Simulation summary

When SbSe₂ (space group C2/m) is calculated with AMSET (on r²SCAN's bands), the μ_n in the cell is 63.9 cm²/Vs and the μ_p in the cell is 86.0 cm²/Vs.
We ran AMSET (on r²SCAN's bands) on LiSi2N3 (space group Cmc21) and found that its μ_n in the cell is 157.0 cm²/Vs and its μ_p in the cell is 32.3 cm²/Vs.
We ran AMSET (on r²SCAN's bands) on PdSnZr (space group F4̄3m) and found that its μ_n in the cell is 203.9 cm²/Vs and its μ_p in the cell is 98.1 cm²/Vs.
When Ba₃In₂O₆ (space group I4/mmm) (light: lamp, lifetime: 1, gap: HSE06, bands: semilocal, shift: 0.14) is calculated with AMSET (on r²SCAN's bands) (remark: with an input set by hand), the μ_n in the cell is 37.0 cm²/Vs and the μ_p in the cell is 9.0 cm²/Vs.
When bismuth diselenide (BiSe₂) (space group C2/m) is calculated with AMSET (on r²SCAN's bands), the μ_n in the cell is 165.3 cm²/Vs and the μ_p in the cell is 94.4 cm²/Vs.
When Er₃PrS₆ (space group P2₁/m) is calculated with AMSET (on r²SCAN's bands), the μ_n in the cell is 26.3 cm²/Vs and the μ_p in the cell is 24.4 cm²/Vs.
We ran AMSET (on r²SCAN's bands) on CuMg2InSe4 (space group I-42m) (light: 638, lifetime: 1, gap: HSE06, bands: semilocal) and found that its μ_n in the cell is 383.5 cm²/Vs and its μ_p in the cell is 13.9 cm²/Vs.
When AsOYZn (space group P4/nmm) is calculated with AMSET (on r²SCAN's bands), the μ_n in the cell is 35.9 cm²/Vs and the μ_p in the cell is 39.9 cm²/Vs.
We ran AMSET (on r²SCAN's bands) on half-Heusler PtSnTi and found that its μ_n in the cell is 97.0 cm²/Vs and its μ_p in the cell is 49.3 cm²/Vs.
When AlGa₂Te₃ (space group C2/m) (light: 638, lifetime: 1, gap: HSE06, bands: semilocal, shift: -0.16) is calculated with AMSET (on r²SCAN's bands) (remark: with an input set by hand), the μ_n in the cell is 168.3 cm²/Vs and the μ_p in the cell is 33.7 cm²/Vs.
When O₅Sb₂Zn (space group Pbca) is calculated with AMSET (on r²SCAN's bands), the μ_n in the cell is 46.2 cm²/Vs and the μ_p in the cell is 2.8 cm²/Vs.
When cadmium diarsenide (CdAs₂) (space group I4₁22) is calculated with AMSET (on r²SCAN's bands), the μ_n in the cell is 272.7 cm²/Vs and the μ_p in the cell is 58.5 cm²/Vs.
When MgHgSi2P4 (space group I-4) is calculated with AMSET (on r²SCAN's bands), the μ_n in the cell is 208.5 cm²/Vs and the μ_p in the cell is 55.2 cm²/Vs.
When As₂GeS₆ (space group R3) is calculated with AMSET (on r²SCAN's bands), the μ_n in the cell is 134.9 cm²/Vs and the μ_p in the cell is 6.8 cm²/Vs.
We ran AMSET (on r²SCAN's bands) on Ge₂Rb₂S₅ (space group C2/c) and found that its μ_n in the cell is 5.3 cm²/Vs and its μ_p in the cell is 0.8 cm²/Vs.
We ran AMSET (on r²SCAN's bands) on ordered Mg₀.₅Hg₀.₅Te (space group Pmn2₁) and found that its μ_n in the cell is 294.3 cm²/Vs and its μ_p in the cell is 29.8 cm²/Vs.
We ran AMSET (on r²SCAN's bands) on GaTe₃Y (space group Cmc2₁) and found that its μ_n in the cell is 97.2 cm²/Vs and its μ_p in the cell is 72.7 cm²/Vs.
We ran AMSET (on r²SCAN's bands) on S₂Sb (space group P2₁) and found that its μ_n in the cell is 41.1 cm²/Vs and its μ_p in the cell is 27.8 cm²/Vs.
We ran AMSET (on r²SCAN's bands) on In₃S₆Sc (space group R3) and found that its μ_n in the cell is 63.8 cm²/Vs and its μ_p in the cell is 12.8 cm²/Vs.
When Na₂PdS₂ (space group Cmc2₁) is calculated with AMSET (on r²SCAN's bands), the μ_n in the cell is 16.9 cm²/Vs and the μ_p in the cell is 4.4 cm²/Vs.
When elpasolite-type AgCs₂F₆In is calculated with AMSET (on r²SCAN's bands), the μ_n in the cell is 13.4 cm²/Vs and the μ_p in the cell is 0.7 cm²/Vs.
We ran AMSET (on r²SCAN's bands) on Li₂Mo₃S₄ (space group P1) and found that its μ_n in the cell is 30.1 cm²/Vs and its μ_p in the cell is 9.9 cm²/Vs.
We ran AMSET (on r²SCAN's bands) on γ-Ba₄O₉Ta₂ (space group P6₃/m) and found that its μ_n in the cell is 8.7 cm²/Vs and its μ_p in the cell is 0.9 cm²/Vs.
We ran AMSET (on r²SCAN's bands) on antifluorite dimagnesium germanide and found that its μ_n in the cell is 320.7 cm²/Vs and its μ_p in the cell is 132.9 cm²/Vs.
We ran AMSET (on r²SCAN's bands) on LaZnPO (space group P4/nmm) and found that its μ_n in the cell is 120.2 cm²/Vs and its μ_p in the cell is 33.7 cm²/Vs.
When PdSe (space group P42/mbc) is calculated with AMSET (on r²SCAN's bands), the μ_n in the cell is 1099.0 cm²/Vs and the μ_p in the cell is 73.2 cm²/Vs.
When Pt2SeS (space group P-4m2) is calculated with AMSET (on r²SCAN's bands), the μ_n in the cell is 77.1 cm²/Vs and the μ_p in the cell is 113.0 cm²/Vs.
We ran AMSET (on r²SCAN+U's bands) on MgCd4S5 (space group I-4) and found that its μ_n in the cell is 182.5 cm²/Vs and its μ_p in the cell is 11.7 cm²/Vs.